DFT results

AgAsSe3F6 (space group C2/m), electrons
functional: r2SCAN+SOC
Seebeck coefficient at 900 K (doping 1e+18 per cm³): -724 μV/K
Seebeck coefficient at 900 K (doping 1e+19 per cm³): -526 μV/K
Seebeck coefficient at 900 K (doping 1e+20 per cm³): -329 μV/K
Seebeck coefficient at 900 K (doping 1e+21 per cm³): -142 μV/K